Simulation summary

- In2Se5 (indium selenide) [#9]: r2SCAN+rVV10 vibrational free energy at 50 K 23 meV per atom, vibrational free energy at 100 K 16 meV per atom, vibrational free energy at 200 K -11 meV per atom, vibrational free energy at 298 K -50 meV per atom, vibrational free energy at 600 K -211 meV per atom, vibrational free energy at 1000 K -484 meV per atom
- ordered Hg0.5Cd0.5Te [#62]: r2SCAN+rVV10 vibrational free energy at 50 K 13 meV per atom, vibrational free energy at 100 K 1 meV per atom, vibrational free energy at 200 K -37 meV per atom, vibrational free energy at 298 K -87 meV per atom, vibrational free energy at 600 K -284 meV per atom, vibrational free energy at 1000 K -607 meV per atom
- Mg2SnSiAs4 [I-4]: r2SCAN+rVV10 vibrational free energy at 50 K 37 meV per atom, vibrational free energy at 100 K 33 meV per atom, vibrational free energy at 200 K 16 meV per atom, vibrational free energy at 298 K -12 meV per atom, vibrational free energy at 600 K -139 meV per atom, vibrational free energy at 1000 K -365 meV per atom
- ZnMnSe2 (zinc manganese selenide) [#156]: r2SCAN vibrational free energy at 50 K 27 meV per atom, vibrational free energy at 100 K 22 meV per atom, vibrational free energy at 200 K 0.0 meV per atom, vibrational free energy at 298 K -33 meV per atom, vibrational free energy at 600 K -178 meV per atom, vibrational free energy at 1000 K -430 meV per atom
- BaNd2MnS5 (barium neodymium manganese sulfide) [#140]: r2SCAN vibrational free energy at 50 K 31 meV per atom, vibrational free energy at 100 K 26 meV per atom, vibrational free energy at 200 K 5 meV per atom, vibrational free energy at 298 K -26 meV per atom, vibrational free energy at 600 K -165 meV per atom, vibrational free energy at 1000 K -408 meV per atom
- AgInF4 [P21/c]: r2SCAN vibrational free energy at 50 K 40 meV per atom, vibrational free energy at 100 K 35 meV per atom, vibrational free energy at 200 K 16 meV per atom, vibrational free energy at 298 K -13 meV per atom, vibrational free energy at 600 K -143 meV per atom, vibrational free energy at 1000 K -373 meV per atom
- BiMgO(AsO4) [#2]: r2SCAN vibrational free energy at 50 K 70 meV per atom, vibrational free energy at 100 K 68 meV per atom, vibrational free energy at 200 K 58 meV per atom, vibrational free energy at 298 K 41 meV per atom, vibrational free energy at 600 K -47 meV per atom, vibrational free energy at 1000 K -218 meV per atom
- orthorhombic SiS2 [Ibam]: r2SCAN+rVV10 vibrational free energy at 50 K 56 meV per atom, vibrational free energy at 100 K 53 meV per atom, vibrational free energy at 200 K 39 meV per atom, vibrational free energy at 298 K 16 meV per atom, vibrational free energy at 600 K -89 meV per atom, vibrational free energy at 1000 K -286 meV per atom
- ordered Ba0.25Sr0.75Te [#221]: r2SCAN+rVV10 vibrational free energy at 50 K 16 meV per atom, vibrational free energy at 100 K 8 meV per atom, vibrational free energy at 200 K -23 meV per atom, vibrational free energy at 298 K -66 meV per atom, vibrational free energy at 600 K -243 meV per atom, vibrational free energy at 1000 K -537 meV per atom
- layered perovskite Ca2Nb2O7 [#4]: r2SCAN vibrational free energy at 50 K 66 meV per atom, vibrational free energy at 100 K 64 meV per atom, vibrational free energy at 200 K 56 meV per atom, vibrational free energy at 298 K 39 meV per atom, vibrational free energy at 600 K -47 meV per atom, vibrational free energy at 1000 K -217 meV per atom
- NiBSe3 [C2/m]: r2SCAN+rVV10 vibrational free energy at 50 K 50 meV per atom, vibrational free energy at 100 K 48 meV per atom, vibrational free energy at 200 K 34 meV per atom, vibrational free energy at 298 K 12 meV per atom, vibrational free energy at 600 K -97 meV per atom, vibrational free energy at 1000 K -298 meV per atom
- intermetallic LaMgSn2 [#121]: r2SCAN vibrational free energy at 50 K 20 meV per atom, vibrational free energy at 100 K 14 meV per atom, vibrational free energy at 200 K -13 meV per atom, vibrational free energy at 298 K -52 meV per atom, vibrational free energy at 600 K -214 meV per atom, vibrational free energy at 1000 K -490 meV per atom